Relaxed structures from a DFT study of interstitial Li at the Ga core of the perfect 60° dislocation in GaP (F-43m)

They can include metastable forms and reference structures, such as a clean host or a free molecule. Learned potentials proposed many of the starting structures, and made any amorphous part.

The defect in the dipole's cell (Ga288LiP288, charge +1), relaxed in r2SCAN:
577
Lattice="18.2202 -18.9769 -0.8794 21.7806 18.9769 0.4988 0 0 15.4207" pbc="T T T"
P 23.845 -0.415 -0.225
P 22.12 -3.565 0.002
Ga 17.618 -2.767 -0.014
Ga 24.332 -2.757 0.007
P 20.068 -6.721 0.145
Ga 22.284 -5.933 0.126
P 15.47 -3.606 0.068
P 19.858 -16.206 0.192
Ga 22.15 -15.409 0.192
P 22.301 -13.037 0.218
Ga 24.575 -12.279 0.236
Ga 17.871 -12.244 0.246
P 17.907 -9.885 0.246
P 24.622 -9.882 0.214
Ga 20.124 -9.086 0.204
P 26.876 -6.654 0.191
Ga 15.637 -5.951 0.203
P 29.146 -3.307 0.179
Ga 15.516 -15.405 0.251
P 15.653 -13.051 0.303
Ga 26.875 -9.081 0.254
Ga 29.126 -5.776 0.26
P 10.662 -0.657 0.267
Ga 13.527 -9.114 0.36
P 13.47 -6.788 0.361
Ga 11.186 -2.925 0.388
P 11.33 -9.89 0.482
Ga 31.562 -2.672 0.5
Ga 9.107 -6.127 0.588
P 38.896 -0.422 0.642
P 6.884 -6.779 0.694
P 9.096 -3.84 0.708
P 32.197 -0.292 0.734
Ga 34.584 0.456 0.699
Ga 4.986 -2.747 0.844
P 35.065 2.776 0.804
Ga 33.121 6.778 0.924
P 5.52 -0.429 1.037
Ga 7.871 0.298 1.046
Ga 1.185 0.428 1.012
Ga 30.897 3.834 0.974
P 30.893 6.124 1.024
P 8.49 2.631 1.108
P 28.744 3.018 1.118
Ga 28.667 9.886 1.124
Ga 10.912 3.313 1.231
P 10.88 5.771 1.212
Ga 26.494 6.814 1.198
P 13.132 9.079 1.235
P 26.461 9.136 1.216
P 24.335 5.953 1.307
Ga 13.125 6.651 1.283
P 19.875 9.075 1.331
Ga 15.387 9.864 1.305
Ga 22.09 9.883 1.307
P 22.148 12.245 1.337
P 15.453 12.263 1.316
Ga 24.365 13.067 1.297
P 15.621 2.726 1.41
Ga 17.834 3.541 1.438
Ga 24.457 3.604 1.365
P 17.693 5.913 1.359
Ga 19.91 6.708 1.356
Ga 17.732 13.006 1.358
P 17.948 15.376 1.443
P 24.537 15.422 1.377
Ga 20.231 16.209 1.426
P 13.864 -0.513 1.495
P 22.312 2.752 1.451
Ga 16.012 0.368 1.592
P 20.525 -0.422 1.678
P 27.158 -0.338 1.702
Ga 22.69 0.407 1.663
P 18.758 -3.572 1.935
Ga 20.943 -2.769 1.901
P 25.57 -3.513 1.978
Ga 14.348 -2.81 1.977
Ga 27.819 -2.655 2.042
Ga 29.051 0.888 1.964
Ga 18.795 -15.4 2.128
Ga 21.197 -12.243 2.147
P 21.244 -9.872 2.134
Ga 23.484 -9.09 2.132
P 16.746 -6.74 2.131
P 23.448 -6.708 2.07
Ga 18.936 -5.931 2.065
Ga 25.682 -5.899 2.097
P 16.544 -16.228 2.163
P 18.955 -13.038 2.166
Ga 14.601 -12.233 2.246
P 27.996 -9.92 2.2
Ga 16.811 -9.09 2.179
P 30.263 -6.621 2.215
P 14.615 -9.896 2.273
Ga 12.373 -6.027 2.305
P 12.257 -3.709 2.293
Ga 10.228 -9.152 2.432
Ga 32.55 -5.895 2.357
P 32.707 -3.5 2.41
P 10.203 -6.849 2.489
Ga 35.056 -2.756 2.47
Ga 5.845 -5.964 2.645
P 35.574 -0.423 2.594
Ga 37.869 0.41 2.578
P 5.932 -3.628 2.747
Ga 8.145 -2.968 2.676
Ga 31.324 0.728 2.731
Ga 34.104 3.654 2.76
P 34.177 5.978 2.831
P 2.208 -0.398 2.934
P 31.898 2.985 2.866
P 8.764 -0.702 2.999
Ga 4.504 0.414 2.962
P 5.014 2.752 2.996
Ga 7.367 3.474 3.03
Ga 29.8 6.849 2.976
P 29.773 9.154 3.03
Ga 27.643 3.772 3.07
P 7.467 5.872 3.05
P 27.607 6.08 3.109
Ga 9.751 6.622 3.12
Ga 12.006 9.915 3.143
P 12.171 2.609 3.196
P 14.302 5.884 3.232
Ga 23.226 6.74 3.238
P 16.518 9.076 3.241
P 23.185 9.093 3.227
Ga 25.377 9.916 3.159
P 25.414 12.255 3.209
Ga 12.619 0.238 3.313
P 25.569 2.808 3.297
Ga 14.406 3.491 3.298
P 21.037 5.922 3.288
Ga 16.54 6.691 3.274
Ga 18.76 9.857 3.261
P 18.829 12.228 3.284
Ga 21.069 13.038 3.275
P 21.271 15.402 3.345
Ga 23.518 16.24 3.321
P 18.999 2.748 3.389
Ga 21.184 3.561 3.364
P 17.192 -0.427 3.566
P 23.848 -0.414 3.629
Ga 19.364 0.394 3.566
Ga 25.975 0.484 3.585
Ga 17.618 -2.767 3.841
P 15.47 -3.606 3.923
P 22.12 -3.565 3.857
Ga 24.332 -2.757 3.863
P 19.857 -16.208 4.047
Ga 22.148 -15.41 4.047
P 20.068 -6.721 4.001
P 26.878 -6.651 4.047
Ga 22.284 -5.933 3.982
P 29.162 -3.295 4.035
Ga 15.509 -15.411 4.104
P 22.301 -13.038 4.074
Ga 24.574 -12.279 4.091
Ga 17.87 -12.245 4.101
P 17.907 -9.885 4.101
P 24.622 -9.881 4.07
Ga 20.124 -9.087 4.059
Ga 26.876 -9.078 4.109
Ga 15.637 -5.951 4.058
Ga 29.128 -5.764 4.113
P 10.661 -0.656 4.123
P 15.653 -13.054 4.159
Ga 13.527 -9.114 4.215
P 13.47 -6.788 4.217
Ga 11.186 -2.925 4.242
P 11.33 -9.891 4.337
Ga 31.607 -2.637 4.332
Ga 9.108 -6.127 4.444
P 6.884 -6.778 4.549
P 38.895 -0.421 4.492
Ga 34.559 0.433 4.53
P 9.097 -3.84 4.563
P 32.246 -0.313 4.569
Ga 4.985 -2.747 4.7
P 35.065 2.762 4.663
Ga 30.901 3.827 4.828
Ga 33.121 6.777 4.78
P 5.52 -0.429 4.892
Ga 7.87 0.299 4.902
Ga 1.179 0.426 4.866
P 30.895 6.119 4.879
P 8.49 2.631 4.963
P 28.747 3.01 4.972
Ga 28.666 9.888 4.979
Ga 10.911 3.314 5.087
P 10.881 5.772 5.068
Ga 13.124 6.653 5.138
Ga 26.493 6.815 5.051
P 13.132 9.081 5.09
P 26.461 9.137 5.071
Ga 24.457 3.604 5.218
P 17.693 5.913 5.214
P 24.335 5.953 5.161
Ga 19.91 6.709 5.211
P 19.875 9.075 5.188
Ga 15.386 9.87 5.159
Ga 22.09 9.884 5.162
P 22.148 12.246 5.193
P 15.449 12.267 5.166
Ga 17.721 13.029 5.208
Ga 24.364 13.067 5.153
P 24.537 15.422 5.234
P 15.621 2.726 5.265
P 22.311 2.752 5.306
Ga 17.834 3.541 5.293
P 17.916 15.401 5.267
Ga 20.206 16.214 5.276
P 13.864 -0.513 5.35
Ga 16.011 0.368 5.447
P 20.524 -0.422 5.532
Ga 22.69 0.406 5.515
P 27.159 -0.335 5.558
P 18.758 -3.572 5.79
P 25.572 -3.512 5.833
Ga 14.348 -2.81 5.832
Ga 20.943 -2.769 5.755
Ga 29.063 0.879 5.827
P 23.448 -6.707 5.925
Ga 18.936 -5.931 5.92
Ga 27.822 -2.653 5.888
P 16.544 -16.229 6.016
Ga 18.793 -15.401 5.982
P 18.955 -13.039 6.021
Ga 21.197 -12.243 6.002
P 21.244 -9.872 5.989
Ga 16.811 -9.09 6.033
Ga 23.484 -9.09 5.987
P 16.746 -6.74 5.986
Ga 25.683 -5.898 5.95
Ga 14.601 -12.234 6.1
P 14.615 -9.897 6.128
P 27.997 -9.919 6.055
P 30.264 -6.618 6.068
P 12.257 -3.709 6.148
Ga 12.373 -6.027 6.16
Ga 32.552 -5.889 6.207
Ga 10.228 -9.152 6.287
P 10.203 -6.849 6.345
P 32.711 -3.498 6.26
Ga 35.06 -2.754 6.32
P 35.578 -0.419 6.436
Ga 37.867 0.407 6.427
Ga 5.845 -5.964 6.5
Ga 8.146 -2.968 6.531
Ga 31.355 0.701 6.537
P 5.934 -3.628 6.601
Ga 34.101 3.651 6.609
P 31.898 2.97 6.719
P 34.177 5.976 6.686
P 2.207 -0.398 6.788
Ga 4.502 0.414 6.817
Ga 29.8 6.848 6.828
P 8.764 -0.702 6.854
P 5.013 2.752 6.851
Ga 7.367 3.474 6.885
Ga 27.641 3.774 6.916
P 7.467 5.872 6.905
P 29.773 9.153 6.885
P 27.606 6.081 6.961
Ga 9.751 6.623 6.975
Ga 12.006 9.919 6.997
Ga 25.377 9.916 7.014
P 12.172 2.609 7.051
P 14.302 5.884 7.087
P 21.037 5.92 7.142
Ga 16.54 6.693 7.129
Ga 23.226 6.74 7.093
P 16.518 9.078 7.095
P 23.185 9.093 7.081
Ga 18.758 9.864 7.113
P 18.824 12.237 7.132
P 25.414 12.255 7.064
Ga 21.065 13.041 7.128
Ga 12.62 0.238 7.168
P 18.999 2.748 7.244
P 25.567 2.809 7.151
Ga 14.407 3.492 7.153
Ga 21.184 3.56 7.219
P 21.26 15.405 7.193
Ga 23.51 16.241 7.174
P 17.192 -0.427 7.421
Ga 19.364 0.394 7.42
Ga 25.97 0.485 7.434
P 23.845 -0.414 7.483
P 22.119 -3.565 7.712
Ga 17.618 -2.767 7.696
Ga 24.332 -2.757 7.715
Ga 22.284 -5.933 7.836
P 15.47 -3.606 7.779
P 19.857 -16.207 7.902
Ga 22.148 -15.41 7.901
P 22.301 -13.037 7.929
Ga 24.575 -12.279 7.946
P 24.623 -9.881 7.924
Ga 20.124 -9.087 7.914
P 20.068 -6.721 7.856
P 26.879 -6.651 7.901
Ga 15.637 -5.951 7.913
P 29.163 -3.294 7.886
Ga 15.51 -15.411 7.954
P 15.653 -13.055 8.013
Ga 17.87 -12.245 7.955
P 17.907 -9.885 7.956
Ga 26.876 -9.078 7.964
Ga 29.129 -5.762 7.964
P 10.662 -0.656 7.978
Ga 13.527 -9.114 8.069
P 13.47 -6.788 8.072
Ga 11.186 -2.925 8.098
P 11.33 -9.891 8.192
Ga 31.611 -2.637 8.177
Ga 9.108 -6.127 8.299
P 38.895 -0.42 8.345
P 6.884 -6.779 8.404
P 9.097 -3.84 8.419
P 32.259 -0.315 8.408
Ga 34.567 0.431 8.369
P 35.066 2.761 8.514
Ga 4.985 -2.747 8.553
Ga 33.121 6.776 8.633
P 5.52 -0.429 8.747
Ga 1.179 0.426 8.72
Ga 30.901 3.827 8.671
P 30.894 6.119 8.731
Ga 7.87 0.299 8.756
P 8.49 2.631 8.818
P 28.742 3.021 8.823
Ga 28.666 9.887 8.834
Ga 10.912 3.314 8.941
P 10.881 5.772 8.922
Ga 26.493 6.815 8.905
P 13.132 9.081 8.943
P 26.461 9.137 8.926
P 24.335 5.953 9.016
Ga 13.124 6.653 8.992
P 19.875 9.075 9.038
Ga 15.386 9.871 9.014
Ga 22.09 9.884 9.016
P 22.148 12.246 9.044
P 15.449 12.268 9.019
Ga 24.364 13.067 9.007
P 15.621 2.726 9.12
Ga 17.834 3.541 9.148
Ga 24.455 3.605 9.071
P 17.693 5.913 9.069
Ga 19.91 6.709 9.064
Ga 17.721 13.03 9.061
P 17.917 15.401 9.121
P 24.537 15.422 9.084
Ga 20.206 16.214 9.129
P 13.864 -0.513 9.205
P 22.311 2.752 9.161
Ga 16.012 0.368 9.303
P 20.523 -0.423 9.387
P 27.15 -0.338 9.41
Ga 22.688 0.406 9.37
P 18.758 -3.572 9.645
Ga 20.943 -2.769 9.61
P 25.57 -3.513 9.687
Ga 14.348 -2.81 9.687
Ga 27.819 -2.654 9.735
Ga 29.045 0.885 9.652
Ga 18.795 -15.4 9.836
P 21.244 -9.872 9.844
Ga 23.485 -9.09 9.842
P 16.746 -6.74 9.841
P 23.448 -6.708 9.78
Ga 18.936 -5.932 9.775
Ga 25.682 -5.899 9.804
P 16.544 -16.228 9.87
P 18.955 -13.038 9.876
Ga 21.197 -12.243 9.856
P 27.997 -9.919 9.909
Ga 16.811 -9.09 9.888
P 30.264 -6.619 9.922
Ga 14.601 -12.233 9.953
P 14.615 -9.897 9.983
Ga 12.373 -6.027 10.016
P 12.257 -3.709 10.004
Ga 10.228 -9.152 10.142
Ga 32.55 -5.892 10.059
P 32.71 -3.498 10.113
P 10.203 -6.849 10.2
Ga 35.056 -2.755 10.168
P 35.578 -0.422 10.285
Ga 37.87 0.41 10.278
Ga 31.342 0.726 10.328
Ga 5.845 -5.964 10.355
Ga 8.145 -2.968 10.386
P 5.932 -3.628 10.456
Ga 34.103 3.652 10.456
P 34.176 5.976 10.54
P 2.208 -0.398 10.642
P 31.897 2.98 10.571
P 8.763 -0.702 10.709
Ga 4.504 0.414 10.672
P 5.014 2.752 10.706
Ga 7.367 3.474 10.74
Ga 29.8 6.848 10.681
P 29.773 9.153 10.739
Ga 27.636 3.777 10.769
P 7.467 5.872 10.76
P 27.605 6.084 10.816
Ga 9.752 6.622 10.83
P 12.171 2.609 10.906
P 14.302 5.884 10.942
Ga 23.226 6.74 10.948
P 16.519 9.076 10.948
P 23.185 9.093 10.936
Ga 12.007 9.917 10.851
Ga 25.377 9.915 10.869
P 25.414 12.255 10.918
Ga 12.62 0.237 11.023
P 25.565 2.809 11.006
Ga 14.407 3.491 11.008
P 21.037 5.922 10.997
Ga 16.54 6.691 10.983
Ga 18.76 9.857 10.965
P 18.829 12.228 10.978
Ga 21.07 13.038 10.982
P 21.271 15.402 11.04
Ga 23.518 16.24 11.026
P 18.999 2.748 11.099
Ga 21.184 3.561 11.074
P 17.193 -0.427 11.277
P 23.842 -0.415 11.338
Ga 19.364 0.394 11.276
Ga 25.965 0.486 11.287
P 15.47 -3.606 11.634
P 22.119 -3.565 11.567
Ga 17.618 -2.767 11.551
Ga 24.331 -2.757 11.57
P 20.067 -6.721 11.711
Ga 22.284 -5.934 11.691
P 29.154 -3.3 11.741
P 19.859 -16.206 11.756
Ga 15.514 -15.406 11.806
Ga 22.15 -15.409 11.756
P 22.302 -13.037 11.784
Ga 24.575 -12.279 11.801
Ga 17.871 -12.244 11.81
P 17.907 -9.885 11.811
P 24.622 -9.881 11.78
Ga 20.124 -9.087 11.769
Ga 26.876 -9.079 11.819
P 26.877 -6.653 11.757
Ga 15.636 -5.952 11.768
Ga 29.127 -5.769 11.818
P 10.661 -0.657 11.833
P 15.652 -13.052 11.868
Ga 13.527 -9.115 11.924
P 13.47 -6.789 11.927
P 11.33 -9.891 12.047
Ga 11.186 -2.925 11.953
Ga 31.588 -2.647 12.018
Ga 9.107 -6.127 12.154
P 38.898 -0.421 12.195
P 32.197 -0.275 12.239
Ga 34.579 0.452 12.203
P 6.884 -6.779 12.259
P 9.096 -3.84 12.274
Ga 4.985 -2.747 12.409
P 35.064 2.771 12.372
Ga 30.898 3.828 12.527
Ga 33.12 6.777 12.487
P 5.52 -0.429 12.602
Ga 7.87 0.299 12.612
Ga 1.187 0.428 12.575
P 30.893 6.119 12.586
P 8.49 2.631 12.673
P 28.739 3.027 12.676
Ga 28.667 9.887 12.689
Ga 10.912 3.314 12.797
P 10.881 5.771 12.777
Ga 13.125 6.651 12.848
Ga 26.493 6.814 12.762
P 13.132 9.08 12.798
P 26.461 9.136 12.782
Ga 24.456 3.605 12.929
P 17.693 5.913 12.924
P 24.335 5.953 12.872
Ga 19.91 6.709 12.921
P 19.875 9.075 12.895
Ga 15.387 9.864 12.868
Ga 22.09 9.883 12.872
P 22.148 12.245 12.9
P 15.454 12.263 12.869
Ga 17.732 13.005 12.91
Ga 24.365 13.067 12.862
P 17.95 15.375 12.941
P 24.536 15.422 12.94
P 15.621 2.726 12.975
P 22.311 2.753 13.016
Ga 17.834 3.541 13.004
Ga 20.232 16.209 12.979
P 13.864 -0.513 13.06
P 20.524 -0.422 13.243
Ga 16.012 0.368 13.158
Ga 22.689 0.407 13.227
P 27.142 -0.343 13.263
P 18.758 -3.572 13.5
P 25.569 -3.515 13.543
Ga 14.348 -2.81 13.543
Ga 20.943 -2.769 13.466
Ga 29.02 0.896 13.509
P 23.447 -6.708 13.635
Ga 18.936 -5.931 13.63
Ga 27.816 -2.657 13.593
P 16.546 -16.215 13.726
Ga 18.802 -15.396 13.692
P 18.956 -13.036 13.731
Ga 21.199 -12.242 13.712
P 21.244 -9.872 13.699
Ga 16.811 -9.09 13.744
Ga 23.485 -9.09 13.697
P 16.746 -6.74 13.696
Ga 25.682 -5.901 13.66
Ga 14.6 -12.233 13.81
P 14.615 -9.896 13.838
P 27.996 -9.92 13.765
P 30.261 -6.622 13.778
Ga 12.373 -6.027 13.871
Ga 32.555 -5.932 13.918
P 12.256 -3.709 13.859
Ga 10.228 -9.152 13.997
P 32.711 -3.517 13.971
Ga 35.183 -2.845 14.025
P 10.202 -6.85 14.055
P 35.59 -0.436 14.145
Ga 37.916 0.424 14.137
Ga 5.845 -5.964 14.211
Ga 8.145 -2.968 14.241
Li 33.246 -1.12 14.185
P 5.932 -3.628 14.312
Ga 31.283 0.751 14.26
Ga 34.099 3.655 14.317
P 31.891 2.991 14.433
P 34.175 5.978 14.395
P 2.208 -0.398 14.498
Ga 4.504 0.414 14.528
Ga 29.801 6.847 14.537
P 8.764 -0.702 14.564
P 5.014 2.752 14.562
Ga 7.367 3.474 14.596
Ga 27.639 3.775 14.633
P 7.467 5.872 14.616
P 29.773 9.152 14.594
P 27.606 6.082 14.673
Ga 9.752 6.621 14.685
Ga 12.007 9.912 14.707
Ga 25.377 9.915 14.725
P 12.171 2.609 14.762
P 14.302 5.883 14.797
Ga 16.54 6.69 14.839
Ga 23.226 6.74 14.804
P 16.518 9.075 14.805
P 23.185 9.093 14.792
Ga 18.76 9.857 14.824
P 18.829 12.23 14.842
P 25.414 12.255 14.774
Ga 21.071 13.037 14.838
Ga 12.62 0.237 14.879
P 25.567 2.808 14.863
Ga 14.407 3.491 14.864
Ga 21.184 3.561 14.93
P 21.037 5.921 14.853
P 21.268 15.401 14.903
Ga 23.518 16.24 14.884
P 18.999 2.748 14.955
P 17.193 -0.427 15.132
Ga 19.365 0.394 15.132
Ga 25.97 0.485 15.152
